Computed values

Formula & System & Functional & Remark & Quadrupole coupling eQVzz/h of ¹³⁷Ba [MHz] \\
\hline
m-hafnium oxide & complex formed by hafnium-site barium and hafnium-site niobium (Ba$_\text{Hf}$–Nb$_\text{Hf}$), charge -2, spin 1/2, about C1 symmetry, nucleus: Ba with 7 O at 2.37 to 2.59 Å, part of the defect, 3.34 Å from the atom with the most spin & DD-PBE0 on HSE06 geometries & the sign means little, as η is near 1 & -86.0 \\